Calculated properties

| formula | space group | system | theory | remark | result |
|---|---|---|---|---|---|
| monoclinic SnPbKRbBr2Cl4 | P2_1/m | - | G₀W₀@r2SCAN (with r2SCAN's spin-orbit coupling added) | - | theoretical least direct gap by G0W0 with spin-orbit coupling 4.55 eV; theoretical excess of the least direct gap over the band gap by G0W0 with spin-orbit coupling 0.20 eV |
| monoclinic Fe2O3 | C2/m | ion: H, by: interstitial, directions: 1 | HSE06 (on a learned potential's structures, which DFT didn't relax again where its forces were small, with any size correction from that potential's own relaxations, and in HSE06's lattice) | here with no correction for the supercell's size | migration barrier for interstitial H along the easiest path, by HSE06 0.43 eV |
| tetragonal In2GeTe | P-4m2 | face: (0 0 1) | r2SCAN+rVV10 | - | share of the equilibrium shape on {001} 0.0 % |
| Pb3Ru3O10 | P-3m1 | - | DFT-r2SCAN | - | largest atomic moment 1.13 μB; magnetisation 0.00 T; size of the spin polarisation at Fermi level 0.00 % |
| tetragonal Ti3La2Cs2O10 | I4/mmm | - | DFT-r2SCAN | - | bulk modulus 67 GPa |
| orthorhombic Sn2SrS3 | Imm2 | - | r2SCAN+rVV10 | - | net magnetic moment 0.00 μB/atom |
| trigonal AlSiTe3 | P-31m | - | the study of doping limits (r2SCAN+rVV10, against HSE06's band edges) | - | p-type doping limit above the valence-band top 0.05 eV; n-type doping limit below the conduction-band bottom 0.02 eV |
| monoclinic CoLi2O3 | C2/m | - | r2SCANh | - | theoretical least direct gap 2.00 eV; density 4.26 g/cm³; energy above competing phases -13 meV/atom |
| orthorhombic Be3Ir5Si2 | P2_12_12_1 | - | DFT-r2SCAN | - | density 14.25 g/cm³; energy above competing phases 162 meV/atom; cohesive energy 6.23 eV/atom; states at Fermi level 0.35 per eV per atom |
| monoclinic HfZn2Cs2SeS4 | C2/c | - | DFT-r2SCAN | - | shear modulus 15 GPa; Young's modulus 39 GPa |
| monoclinic SbAsSeS2 | P2_1/c | - | r2SCAN+D4 | - | energy above competing phases 27 meV/atom |
| monoclinic Zr5ScC6 | C2/m | - | DFT-r2SCAN | - | bulk modulus 217 GPa |
| PbUO4 | Pbcm | (100) surface | DFT-r2SCAN | - | surface energy 0.29 J/m2 |
| LiGdHg7Zn7Se8S8 | Cm | - | r2SCAN+rVV10 | - | volume 23.6 Å³/atom |
| hexagonal Mo2P3 | P-6m2 | - | DFT-r2SCAN | - | net magnetic moment 0.00 μB/atom |
| cubic Sc4C3 | I-43d | - | DFT-r2SCAN | - | net magnetic moment 0.00 μB/atom |